Within DFT (LDA), Ta2W3N5 (Cm) (remark: doubtful: it includes the strain energy of another functional's geometry) is found to have a formation energy per atom of -0.92 eV/atom.